Computed values

r2SCAN gives AgCd2AlSe4 (space group Pmm2) a density of 5.200 g/cm³ and a mean distance to the nearest neighbour of 2.484 Å. r2SCAN predicts that trigonal O6SrTeW (space group P3) has a density of 6.033 g/cm³, a lattice constant a of 5.599 Å, a lattice constant c of 5.019 Å and a mean distance from the Sr site to its 6 nearest neighbours of 2.577 Å. r2SCAN predicts that monoclinic Ag2BiO4Sb (space group C2) has a density of 7.376 g/cm³, a mean distance to the nearest neighbour of 2.062 Å and a lattice constant c of 5.611 Å. r2SCAN gives trigonal gold copper indium antimonide AuCuIn2Sb4 (space group P3m1) a density of 8.030 g/cm³, a mean distance to the nearest neighbour of 2.848 Å, a lattice constant a of 4.335 Å, a lattice constant c of 12.42 Å and a mean distance from the Sb site to its first shell of neighbours of 2.929 Å. HSE06 predicts that monoclinic ordered In0.2Ga0.8Sb (space group Cm) has a density of 5.528 g/cm³, a mean distance to the nearest neighbour of 2.674 Å, a lattice constant a of 14.59 Å, a lattice constant b of 4.399 Å, a lattice constant c of 10.78 Å and a β of the conventional cell of 119.5 °. r2SCAN predicts that Al4SnC2Se (space group P-6m2) has a density of 4.883 g/cm³, a mean distance to the nearest neighbour of 2.292 Å, a lattice constant a of 3.226 Å, a lattice constant c of 12.44 Å and a mean distance from the Al site to its 3 nearest neighbours of 2.124 Å. r2SCAN gives tetragonal Br5Cs2NaNbO (space group I4mm) (remark: doubtful) a density of 4.247 g/cm³. PBEsol gives orthorhombic Sm-Au-In compound Sm2Au2In (space group Cmmm) a density of 10.89 g/cm³, a mean distance to the nearest neighbour of 2.918 Å, a lattice constant a of 4.454 Å, a lattice constant b of 14.88 Å, a lattice constant c of 3.724 Å and a mean distance from the Au site to its 2 nearest neighbours of 2.792 Å.